Simulation summary

## SiBr2 adsorbed on Si-terminated ZrSi2(021) (axes c < a < b)
RPBE//rev-vdW-DF2 results
remark: the same calculation in rev-vdW-DF2 missed its lab check on binding energies; some starts fell apart, so it may be short-lived
harmonic free energy of adsorption at 10 Pa (200 °C): -0.32 eV
harmonic free energy of adsorption at 10 Pa (300 °C): -0.06 eV
harmonic free energy of adsorption at 10 Pa (400 °C): 0.20 eV

## a-Al2O3 with a surface OH coverage of 7.2 per nm², reaction OH* + phenol → OPh* + H2O, 1.11 nm² cell, gas at 10 Pa
transition-state theory on rev-vdW-DF2//r²SCAN+rVV10 results
remark: this method missed its lab check on sticking probabilities; includes a surface proton's move; one patch of a glass that a learned potential made; the slab has a lower form
Arrhenius activation energy of the reaction from the adsorbed state (250 °C): 0.74 eV
log10 of the rate constant of the reaction from the adsorbed state in s⁻¹ (250 °C): 5.4

## the gas-phase dissociation EtCpH → C7H9 (SMILES C[CH]C1=CC=CC1) + H, parent molecule: 1-ethylcyclopentadiene
PBE0-D3(BJ)//ωB97X-D3(BJ) results
remark: not checked against measurements
bond dissociation energy at 0 K: 3.12 eV

## gas-phase dissociation InCl3(NCMe) → InCl2(NCMe) + Cl, NCMe: acetonitrile
PBE0-D3(BJ)//ωB97X-D3(BJ) results
remark: not checked against measurements
bond dissociation energy at 0 K: 3.91 eV

## amorphous Si2N2O functionalized with NH2 at 1.7/nm², OH at 3.4/nm² and NH at 3.4/nm², reaction SiCl4 → SiCl3* + Cl*, 1.18 nm² cell
r²SCAN+rVV10 results
remark: not checked against measurements; its edge-sharing tetrahedra may be unusually reactive; one patch of a glass that a learned potential made; the slab has a lower form
reaction energy (from the separated reactants to the adsorbed products): -1.38 eV

## CuAu-ordered GaAlAs2 in No. 115, point defect P_i, an ordered alloy
DFT-r2SCAN results
Bader charge of the P atom (defect charge +1): -0.47 e
Bader charge of the P atom (defect charge 0): -1.16 e
Bader charge of the P atom (defect charge -1): -1.26 e

## pristine iridium (111) substrate, Cl atom (in AlCl2; bonded to Al) of the adsorbed product of the step AlCl3 → AlCl2* + Cl*, coverage 0.98 per nm²
RPBE ΔSCF on r²SCAN+rVV10 geometries results
remark: its lab check passed, but had no case like this; the product may have lower forms
core-level Cl 2p3/2 binding energy (from the Fermi level, calibrated to one measured line): 198.37 eV

## Ni3Sn in No. 59, averaged over orientations, single crystal with fully diffuse surfaces, with the a axis shorter than b
RPBE + a Boltzmann size-effect model results
remark: not checked against measurements; its bulk resistivity comes from a calculation that missed its lab check
square-wire resistivity at 295 K (5 nm wide): 30.6 μΩ cm
square-wire resistivity at 295 K (10 nm wide): 19.7 μΩ cm
square-wire resistivity at 295 K (20 nm wide): 14.2 μΩ cm
square-wire resistivity at 295 K (50 nm wide): 11.0 μΩ cm

## h-BN in P63/mmc, Li on B's site
DD-RSH-CAM results
transition level above valence band (0/-1): 3.15 eV
transition level below conduction band (0/-1): 3.58 eV
transition level above valence band (-1/-2): 3.92 eV
transition level below conduction band (-1/-2): 2.81 eV

## alpha-quartz SiO2 in P3221, B on Si's site next to Ge on Si's site, charge 0, spin 1/2, about C1 symmetry, nucleus: Ge with 4 O at 1.72 to 1.77 Å, part of the defect, 1.77 Å from the atom with the most spin
PBEsol on HSE06 geometries results
quadrupole coupling eQVzz/h of ⁷³Ge: -9.20 MHz
net spin on the atom (in its Voronoi cell): -0.007 electrons

## Mo_i in amorphous Nb2O5, charge +4, mean over cells' lowest sites
DFT-r2SCAN results
remark: a learned potential made the glass; charge or spin leaves the guest in some cells
Bader charge of Mo: 2.44 e
net spin moment: 1 μB

## dissociative electron attachment to gas-phase BCl yielding Cl⁻ and B
B2GP-PLYP-D3(BJ)//ωB97X-D3(BJ) results
remark: not checked against measurements
thermochemical threshold energy at 0 K: 1.62 eV

## O loss from MoO2Cl2* to give MoOCl2* and O* on the Si-terminated (112) facet of tetragonal-phase MoSi2 already covered by 7.3 O adatoms per nm², 1.24 nm² cell
harmonic transition-state theory on RPBE//rev-vdW-DF2 results
remark: the layer has a lower arrangement that the search missed; the surface itself rearranges; may include a further rebuilding of the surface; only an estimate, as no saddle converged; may be too fast, as any rise to the separated fragments isn't counted
log10 of the reaction probability per collision from the gas (300 °C, if the layer doesn't block it): 0.0

## penetration of atomic hydrogen into the silicon-terminated (110) surface of Mo3Si, 1.5 H atoms/nm², from its most stable site on the surface to that up to 2.15 Å deep
BEEF-vdW on rescaled rev-vdW-DF2 geometries results
remark: not checked against measurements
overall barrier (without zero-point energy): 0.95 eV

## aqueous-phase Si–Br hydrolysis of SiH3-Br by H2O, 3 further explicit waters, in pure water, associative path
r²SCAN-D4/SMD//B3LYP-D4 results
remark: this method missed its lab check; the change with temperature is unreliable; rough, as its top isn't a saddle
log10 of the Eyring rate per bond in s⁻¹ (80 °C, in pure water): 9.0
log10 of the Eyring rate per bond in s⁻¹ (160 °C, in pure water): 8.7

## amorphous oxide with a metal composition of In:Ga:Zn = 4:1:1, O atom (bonded to 2 In, 1 Ga and 1 Zn at 1.87 to 2.24 Å), defect-free, quenched sample 4
LAK on r²SCAN geometries results
remark: such values missed their lab check; a learned potential made the glass
quadrupole coupling C_Q of ¹⁷O: 1.90 MHz